Compound; Case; Theory; Remark; Result
H-saturated 4H-SiC(000-1); neutral Al atom on Si's site, 0.98 nm² simulation cell; RPBE//r2SCAN+rVV10; r2SCAN+rVV10 missed its lab check; "energy change on moving the atom from the sixth layer to the second layer 0.19 eV; ΔE_seg (L6 → L4), <0 favourable -0.02 eV"
H-terminated GaN(000-1); neutral Si atom on Ga's site, H coverage of 3/4 monolayer, surface supercell of 1.05 nm²; r2SCAN+rVV10; "this method missed its lab check; its electronic state is in doubt; the polar slab has an unscreened field"; energy change on moving the atom from the sixth layer to the second layer -0.18 eV